r2SCAN meta-GGA predicts that Zr<sub>4</sub>N<sub>5</sub> (C2/m) has a states at the Fermi level of 0.22 per eV per atom.

r2SCAN meta-GGA predicts that Sc<sub>3</sub>Au<sub>5</sub> (P-62m) has a reflectance (450 nm) of 45 %, a reflectance (550 nm) of 57 %, a reflectance (633 nm) of 48 % and a reflectance (650 nm) of 47 %.

r2SCAN meta-GGA predicts that the 193Ir Mössbauer spectrum of LaZrTiIr2 (I-4m2) has an isomer shift against Ir metal (Ir) of 2.68 mm/s.

HSE06 hybrid DFT gives Ce<sub>2</sub>ZrS<sub>5</sub> (Pnma) a calculated band gap of 1.72 eV.

r2SCAN meta-GGA gives Ta<sub>4</sub>Cr<sub>2</sub>Ge<sub>3</sub>C<sub>3</sub> (C2/c) a magnetic moment of 0.00 μB/atom.

r2SCAN with spin–orbit coupling gives LiSc(BH<sub>4</sub>)<sub>4</sub> (Ccc2) a valence spin splitting of 0.00 meV and a conduction spin splitting of 2 meV.

HSE06 hybrid DFT gives C9H12Br2CuN4O3 (P-1) a sizes of the largest moments within atomic spheres (Cu) of 0.72 μB.

r2SCAN meta-GGA predicts that Sc<sub>2</sub>RhGe<sub>2</sub> (C2/m) has a nearest neighbours (Rh–Ge) of 2.42 Å and a nearest neighbours (Sc–Ge) of 2.76 Å.